First-principles data

## the aqueous equilibrium HI ⇌ I⁻ + H⁺
DLPNO-CCSD(T)/CBS//B3LYP-D4 plus ωB97M-V/SMD solvation with no outer waters and a literature proton hydration energy results
remark: the same calculation in ωB97M-V/SMD missed its lab check; the method's mean absolute error on like measurements is 3.2 log units
acidity constant pK_a at 25 °C: -7.2

## reaction [Zn(C₃H₄N₂)(H₂O)₅]²⁺ ⇌ [Zn(C₃H₄N₂)(OH)(H₂O)₃]⁺ + H₂O + H⁺ in aqueous solution, ligand, in any protonation state: imidazole
LC-ωPBE-D3(BJ)/SMD//B3LYP-D4 with no outer waters and a literature proton hydration energy results
remark: the same calculation in ωB97M-V/SMD missed its lab check; the method's mean absolute error on like measurements is 4.1 log units
acidity constant pK_a at 25 °C: 7.7

## [Ru(NH₃)₂(H₂O)₄]3+ = [Ru(NH₃)₂(OH)(H₂O)₃]2+ + H+ (aqueous)
r²SCAN-D4/SMD//B3LYP-D4 with 12 explicit outer waters results
remark: the same calculation in ωB97M-V/SMD missed its lab check; the method's mean absolute error on like measurements is 2.6 log units
acidity constant pK_a at 25 °C: -0.1

## the aqueous equilibrium CH2O2 ⇌ CHO2⁻ + H⁺, ligand, in any protonation state: formate
r²SCAN-D4/SMD//B3LYP-D4 with no outer waters and a literature proton hydration energy results
remark: the same calculation in ωB97M-V/SMD missed its lab check; the method's mean absolute error on like measurements is 3.4 log units
acidity constant pK_a at 25 °C: 5.8

## dissociation of [Ni(HO₂)(H₂O)₅]⁺ into [Ni(HO₂)(OH)(H₂O)₄] and H⁺ in aqueous solution, ligand, in any protonation state: peroxide
ωB97M-V/C-PCM//B3LYP-D4 with no outer waters and a literature proton hydration energy results
remark: the same calculation in ωB97M-V/SMD missed its lab check
acidity constant pK_a at 25 °C: 11.1

## [VO₂(C₃H₄O₄)(H₂O)₃]⁺ = [VO(C₃H₂O₄)(OH)(H₂O)₂] + H₂O + H⁺ (aqueous), ligand, in any protonation state: malonate
LC-ωPBE-D3(BJ)/SMD//B3LYP-D4 with no outer waters and a literature proton hydration energy results
remark: the same calculation in ωB97M-V/SMD missed its lab check; the method's mean absolute error on like measurements is 4.1 log units
acidity constant pK_a at 25 °C: -4.6

## the aqueous equilibrium [CuF3(H2O)]⁻ ⇌ [CuF3(OH)]²⁻ + H⁺
PBE0-D3(BJ)/SMD//B3LYP-D4 with no outer waters and a literature proton hydration energy results
remark: the same calculation in ωB97M-V/SMD missed its lab check; the method's mean absolute error on like measurements is 4.1 log units
acidity constant pK_a at 25 °C: 15.3

## loss of H⁺ from [VO₂Cl(OH)]⁻ to give [VO₃Cl]²⁻ in aqueous solution
r²SCAN-D4/SMD//B3LYP-D4 with no outer waters and a literature proton hydration energy results
remark: the same calculation in ωB97M-V/SMD missed its lab check; the method's mean absolute error on like measurements is 4.0 log units
acidity constant pK_a at 25 °C: 12.1

## the aqueous equilibrium [PtCl(H2O)3]⁺ ⇌ [PtCl(OH)(H2O)2] + H⁺
PBE0-D3(BJ)/SMD//B3LYP-D4 with 12 explicit outer waters results
remark: the same calculation in ωB97M-V/SMD missed its lab check; the method's mean absolute error on like measurements is 2.2 log units
acidity constant pK_a at 25 °C: 5.4

## loss of H⁺ from the neutral complex [MoO₂(H₂PO₄)(OH)(H₂O)₂] to give [MoO₂(HPO₄)(OH)(H₂O)₂]⁻ in water, ligand, in any protonation state: phosphate
PBE0-D3(BJ)/SMD//B3LYP-D4 with no outer waters and a literature proton hydration energy results
remark: the same calculation in ωB97M-V/SMD missed its lab check; the method's mean absolute error on like measurements is 4.1 log units
acidity constant pK_a at 25 °C: -0.2

## the aqueous equilibrium [Cu(C2H5O7P2)(H2O)4]⁻ ⇌ [Cu(C2H5O7P2)(OH)(H2O)2]²⁻ + H2O + H⁺, ligand, in any protonation state: 1-hydroxyethane-1,1-diphosphonate
PBE0-D3(BJ)/SMD//B3LYP-D4 with no outer waters and a literature proton hydration energy results
remark: the same calculation in ωB97M-V/SMD missed its lab check; the method's mean absolute error on like measurements is 4.1 log units
acidity constant pK_a at 25 °C: 6.8

## loss of H⁺ from the neutral complex [TaCl₂(OH)₃(H₂O)] to give [TaCl₂(OH)₄]⁻ in water
DLPNO-CCSD(T)/CBS//B3LYP-D4 plus ωB97M-V/SMD solvation with no outer waters and a literature proton hydration energy results
remark: the same calculation in ωB97M-V/SMD missed its lab check; the method's mean absolute error on like measurements is 4.4 log units
acidity constant pK_a at 25 °C: 1.3

## the aqueous equilibrium [Ga(OH)3(H2O)2] ⇌ [Ga(OH)4]⁻ + H2O + H⁺
ωB97M-V/C-PCM//B3LYP-D4 with no outer waters and a literature proton hydration energy results
remark: the same calculation in ωB97M-V/SMD missed its lab check
acidity constant pK_a at 25 °C: 1.2

## the aqueous equilibrium C6H11N3O2²⁺ ⇌ C6H10N3O2⁺ + H⁺, ligand, in any protonation state: L-histidinate
r²SCAN-D4/SMD//B3LYP-D4 with no outer waters and a literature proton hydration energy results
remark: the same calculation in ωB97M-V/SMD missed its lab check; the method's mean absolute error on like measurements is 3.4 log units
acidity constant pK_a at 25 °C: -0.8

## dissociation of [Co(C₂H₃O₂)(H₂O)₅]⁺ into [Co(C₂H₃O₂)(OH)(H₂O)₄] and H⁺ in aqueous solution, ligand, in any protonation state: acetate
ωB97M-V/SMD//B3LYP-D4 with no outer waters and a literature proton hydration energy results
remark: this method missed its lab check; the method's mean absolute error on like measurements is 4.1 log units
acidity constant pK_a at 25 °C: 10.5
standard Gibbs energy of reaction (Δ_rG°) at 25 °C: 59.9 kJ mol⁻¹

## loss of H⁺ from the neutral complex [Zn(C₆H₆O₇)(H₂O)₃] to give [Zn(C₆H₅O₇)(H₂O)₃]⁻ in water, ligand, in any protonation state: citrate
ωB97M-V/SMD//B3LYP-D4 with no outer waters and a literature proton hydration energy results
remark: this method missed its lab check; the method's mean absolute error on like measurements is 4.1 log units
acidity constant pK_a at 25 °C: 1.5
standard Gibbs energy of reaction (Δ_rG°) at 25 °C: 8.5 kJ mol⁻¹